DFT results

Within r²SCAN + one-dimensional multiphonon theory with HSE06 coupling, the H-C pair (Hᵢ–C_O) in HZO [Pc] (O site, 2 Hf + 2 Zr neighbours at a mean 2.19 Å, net moment 1 μB at charge 0 and 0 μB at charge -1, metastable form at charge 0) (remark: one charge is never the lowest (negative U); the host also self-traps holes; other routes probably dominate; such values missed their lab check badly, and real capture can be far faster) is found to have a direct multiphonon capture cross-section at 300 K (hole capture at charge -1) of 1.5e-15 cm².

Ir on the Ti site (Ir_Ti) in rutile (titania) (total magnetic moment 2 μB for q = +1 and 1 μB for q = 0) was studied in r²SCAN + one-dimensional multiphonon theory with HSE06 coupling (remark: depends on the cell's size; other routes probably dominate; depends on where the coupling is taken; such values missed their lab check badly, and real capture can be far faster), where its direct multiphonon capture cross-section at 300 K (electron capture at charge +1) equals 6.7e-19 cm².

The C-Au pair (Cᵢ–Au_Si) in diamond cubic silicon [Fd3̄m] (total magnetic moment 0 μB for q = -1 and 1 μB for q = -2) was studied in HISS + one-dimensional multiphonon theory with HSE06 coupling (remark: the same atoms are lower as another defect; the spin is unsure; may be a broken-symmetry spin state; such values missed their lab check badly, and real capture can be far faster), where its direct multiphonon capture cross-section at 300 K (electron capture at charge -1) equals 3.1e-17 cm².

Within DD-r²SCAN + one-dimensional multiphonon theory with HSE06 coupling, P on Si's site next to a vacancy of N in β-Si3N4 [P63/m] (on the N site with 3 Si neighbours at a mean 1.74 Å, net spin 0 μB at charge -2 and 1 μB at charge -3) (remark: a lower electronic state was found; it has rearranged away from the named sites; the repulsion is overstated; such values missed their lab check badly, and real capture can be far faster) is found to have a direct multiphonon capture cross-section at 300 K (electron capture at charge -2) of 4.4e-22 cm².

Within r²SCAN + one-dimensional multiphonon theory with HSE06 coupling, Ca on Ga's site next to a vacancy of O in β-Ga2O3 [C2/m] (on the Ga site with 6 O neighbours at a mean 2.00 Å and the O site with 3 Ga neighbours at a mean 1.87 Å, net spin 1 μB at charge 0 and 0 μB at charge -1, in a metastable form at charge 0) (remark: one charge is never the lowest (negative U); the host also self-traps holes; from an extrapolated curve; other routes probably dominate; near or past the s-wave limit, so it only shows fast capture; such values missed their lab check badly, and real capture can be far faster) is found to have a direct multiphonon capture cross-section at 300 K (hole capture at charge -1) of 2.5e-14 cm².

Within r²SCAN + one-dimensional multiphonon theory with HSE06 coupling, Ir on the Si site (Ir_Si) in beta-silicon carbide (total magnetic moment 0 μB for q = +1 and 1 μB for q = 0) (remark: other routes probably dominate; such values missed their lab check badly, and real capture can be far faster) is found to have a direct multiphonon capture cross-section at 300 K (hole capture at charge 0) of 1.2e-22 cm².